Crystal  Theory  Remark  Energy change on exchange with a surface atom [eV]
single molybdenum adatom on Co(0001) whose surface layer is a quarter Ge  RPBE  functionals disagree on its spin; the added element's arrangement is assumed  -1.568
Au adatom on Al(111)  r²SCAN+rVV10  -  0.197
a single Cu adatom on Ta(110) with Pb in a quarter of its top layer  r²SCAN+rVV10  the added element's arrangement is assumed  -0.362
single Ir adatom on Cu_1ML/Ir(111) (pseudomorphic)  r²SCAN+rVV10  the added element's arrangement is assumed  -1.708
single ruthenium adatom on W(110) whose surface layer is a quarter Sn  r²SCAN+rVV10  the added element's arrangement is assumed  -1.175
single copper adatom on Mo(110) whose surface layer is a quarter Pd  r²SCAN+rVV10  the added element's arrangement is assumed  -0.377
single ruthenium adatom on copper (110) subjected to 3% in-plane biaxial compression  r²SCAN+rVV10  the adatom is metastable, as it's lower once it enters or rearranges the surface  -0.176
single adsorbed Rh atom on Rh(111) surface-alloyed with Ge to 25% of the top layer  PBEsol  the added element's arrangement is assumed  -1.012
a single Co adatom on Pd(100)  PBEsol  -  -0.069
a single Ru adatom on Ag(110)  r²SCAN+rVV10  the adatom is metastable, as it's lower once it enters or rearranges the surface  -0.242
a single Ru adatom on Ni(100)  RPBE  -  -0.329
Mo adatom on Zr(0001)  PBEsol  functionals disagree on its spin  -1.209
a single Mo adatom on Fe(100)  RPBE  -  -0.642